{"compound": "cubic diamond (carbon)", "system": "(111) surface plane, 22.7 Å film with H-terminated surfaces", "method": "r2SCAN+D4", "IP [eV]": 3.43}
{"compound": "orthorhombic Si2CGe(100) surface", "space_group": "Pmn21, no. 31", "system": "6.7 Å thick", "method": "PBE", "IP [eV]": 4.96}
{"compound": "monoclinic AlB2N3(010) surface", "space_group": "Cm, no. 8", "system": "4.0 Å thick", "method": "PBE", "IP [eV]": 5.19}
{"compound": "tetragonal Y2O3 (yttria)", "space_group": "P-421c, no. 114", "system": "(001) surface plane, 8.8 Å thick", "method": "optB88-vdW", "IP [eV]": 4.08}
{"compound": "BaSeS", "space_group": "Cc", "system": "(010) surface, 9.8 Å film", "method": "PBEsol+D3(BJ)", "IP [eV]": 4.39}
{"compound": "monoclinic W2MoS3Se3", "space_group": "Cm, no. 8", "system": "isolated sheet, 2-layer", "method": "vdW-DF2", "remark": "doubtful", "IP [eV]": 5.29}
{"compound": "zincblende aluminum phosphide(110) surface", "system": "3.9 Å thick", "method": "PBE", "IP [eV]": 6.13}
{"compound": "orthorhombic InGa2P3(010) surface", "space_group": "Imm2, no. 44", "system": "17.7 Å thick", "method": "WC", "IP [eV]": 5.26}